We ran HSE06@PBE on ordered In0.125Al0.875N in P4/mmm, tetragonal and found that its theoretical minimum vertical band gap is 5.001 eV.
When RbAgS in I4/mmm is calculated with PBE, the formation energy per atom is -0.70 eV per atom.
When AsClGa2 in Pmn2_1, orthorhombic is calculated with r2SCAN, the theoretical minimum vertical band gap is 0.997 eV.
We ran LDA on ScSiY in I4/mmm, tetragonal and found that its theoretical VBM–CBM gap is 0.00 eV.
When BaSrZr2O6 in P4/mmm is calculated with PBEsol, the energy relative to the Amm2 ordering is 2.286 meV per atom.
When PPb in P4/mmm, tetragonal is calculated with r2SCAN, the cell volume per atom is 25.1 Å³/atom.
We ran rev-vdW-DF2 on Mn2P2S3Se3 in R3 and found that its unit cell dimension a is 6.176 Å, its c is 19.40 Å, its density is 3.925 g/cm^3, its mean nearest-neighbour (NN) spacing is 2.223 Å, its shortest P–neighbor distance in the first coordination shell is 2.057 Å and its maximum first-shell bond length around phosphorus is 2.223 Å.
When InYZn in Imma, orthorhombic is calculated with PBEsol, the formation energy per atom is -0.40 eV per atom.
When LiAuS2 in P-1 (P-1 order with 64% unlike pairs) is calculated with SevenNet-l3i5 (machine-learned potential), the formation energy per atom is -0.41 eV per atom.
We ran r²SCAN+D3(BJ) on ordered GaTe0.5Se0.5 in P3m1, trigonal (-1.6% biaxial strain parallel to (0001)) and found that its strain energy per atom is 5.094 meV per atom and its average in-plane stress (tensile positive) is -1.847 GPa.
We ran r²SCAN+D3(BJ) on cubic O4Ru (pressure: 0.5 GPa) and found that its cell volume per atom is 14.1 Å³/atom.
We ran rev-vdW-DF2 on AlPSb2Te5 in P-3m1, trigonal (P-3m1 ordering, 33% unlike pairs) and found that its DOS near EF (about ±0.4 eV) is 0.386 states/eV per atom and its energy relative to the P3m1 ordering is 0.923 meV per atom.
When Cd2PbSnS4 in Cmmm (on the lattice of Hg2PbSnS4) is calculated with LDA, the DOS near EF (about ±0.2 eV) is 0.174 states/eV per atom.
When AsGe2V in R3m, rhombohedral is calculated with rev-vdW-DF2, the formation energy per atom is 0.10 eV per atom.
We ran PBE on ordered NaTa0.5Nb0.5O3 in R3, rhombohedral (-2% biaxial strain parallel to (0001)) and found that its strain energy per atom is 9.953 meV per atom and its average in-plane stress (tensile positive) is -5.879 GPa.
We ran r²SCAN+SOC on Mg6CuSb in Amm2 (remark: doubtful: it includes the strain energy of another functional's geometry) and found that its formation energy per atom is -0.02 eV per atom.